crystal, space group, system, functional, ΔE_sub [eV]
rhombohedral As3 In4 P1, No. 160, "C substitutional on As (site 1 of 3), 1 of 12 replaced", DFT-r2SCAN, 3.43
trigonal Ga1 In1 N2, No. 156, "Zn substitutional on In, 1 of 9 replaced", DFT (LDA), 0.93